Calculations on Co(CO)(NO)(PF3)(g) dissociating to Co(NO)(PF3)(g) and CO(g) with PBE0-D3(BJ)//ωB97X-D3(BJ) (remark: not checked against measurements) yield a bond strength (BDE, 0 K) of 1.59 eV.
Calculations on a neutral As atom on Si's site in Cl-covered Si(001)-2×1 (2.36 nm² cell) with r2SCAN+rVV10 yield a mean As–host bond length with As in the top atomic layer of 2.45 angstrom, an average As–host bond length for As in the second atomic layer of 2.43 angstrom, a mean length of the As atom's bonds to the host (in the third atomic layer (between the dimer rows)) of 2.45 Å, a mean length of the As atom's bonds to the host (in the third atomic layer (under a dimer row)) of 2.41 Å, a mean length of the As atom's bonds to the host (in the fourth atomic layer (between the dimer rows)) of 2.45 Å and a mean length of the As atom's bonds to the host (in the fourth atomic layer (under a dimer row)) of 2.41 Å.
Calculations on an O atom (bonded to 2 In and 2 Zn; 3.53 Å from the defect) at an O vacancy (charge 0; the missing O was bonded to 3 In and 1 Ga; nearest metals Ga at 1.6 Å, In at 1.9 Å, In at 2.4 Å, In at 2.4 Å and Ga at 3.5 Å) in amorphous In-Ga-Zn oxide (In:Ga:Zn = 2:1:2) with DFT (r2SCAN) (remark: not checked against measurements; a learned potential made the glass; with the core hole its sign may differ) yield a ΔE_B(O 1s, initial state) with respect to the pristine-film O average of 0.28 eV and an O 1s binding energy shift without final-state effects, relative to the same atom in the absence of the defect of 0.15 eV.
With DFT (r2SCAN), we obtain for Gd-doped wurtzite AlN with Gd on 16.7% of cation sites ((0001) film at -3% biaxial strain, one quasi-random Al40Gd8N48 cell, single domain) (remark: the same calculation in r2SCAN+rVV10 missed its lab check) a piezoelectric strain coefficient d33,f of a clamped thin film, normal to the film plane of 2.67 pm/V.
Calculations on an O atom (neighbours Zn at 1.96 Å (which has 4 O), Zn at 1.99 Å (4 O), Zn at 2.04 Å (4 O), Zn at 2.07 Å (4 O); 2.34 Å from the defect) at interstitial H (charge 0; as H on metal; nearest metals Zn at 1.7 Å, Zn at 2.0 Å, Zn at 2.5 Å, In at 2.6 Å and Zn at 3.0 Å) in amorphous In-Ga-Zn-O (In:Ga:Zn = 5:1:6) with HSE06 on r2SCAN geometries (remark: a learned potential made the glass; the structure isn't a minimum in HSE06; this form is never the stable one in HSE06) yield a ¹⁷O a_iso of -35.0 MHz, a principal ¹⁷O hyperfine coupling constant of smallest magnitude of 0.0 MHz, an intermediate-magnitude principal value of the ¹⁷O hyperfine tensor of -1.0 MHz and a largest-magnitude principal component of the oxygen-17 hyperfine interaction of -105 MHz.
With DFT (r2SCAN), we obtain for an O atom (bonded to 4 In; 3.25 Å from the defect) at an O vacancy (charge 0; the missing O was bonded to 3 In; nearest metals In at 1.5 Å, In at 1.8 Å, In at 3.0 Å, In at 3.6 Å and In at 3.7 Å) in amorphous In2O3 (remark: such values missed their lab check; a learned potential made the glass; the sign means little, as η is near 1) a C_Q(¹⁷O) of 2.40 MHz and a quadrupolar asymmetry of 0.96.
Calculations on cyclo[CH(SiH3)CHCHCHCH] adsorbed on Si-terminated C54-TiSi2(111) with r2SCAN+rVV10//rev-vdW-DF2 (remark: the same calculation in rev-vdW-DF2 missed its lab check; some starts fell apart, so it may be short-lived) yield an E_ad (negative = bound) of -0.67 eV and a formation energy E_f with respect to gaseous SiH4, CH4 and H2 of 6.09 eV.
Calculations on one molybdenum atom on an unsupported 1T-phase HfSe2 monolayer with one selenium vacancy on the upper side with HSE06+rVV10 on r2SCAN+rVV10 geometries (remark: the same calculation in r2SCAN+rVV10 missed its lab check) yield an E_ads at the most favorable site, referenced to the isolated atom, positive for binding of 3.34 eV, an energy at the penetration transition state, referenced to the free atom of -1.44 eV, a ΔE_min (ref. adatom on pristine sheet) of -0.60 eV and an energy at the through-sheet saddle point with respect to an adatom on the defect-free sheet of 1.31 eV.